We ran DFT-PBE on CoCuIn3 (space group P3m1) and found that its K0 is 86 GPa.